Pb4GeTe5 (space group R-3m) by r²SCAN0 → calculated Eg^dir 1.729 eV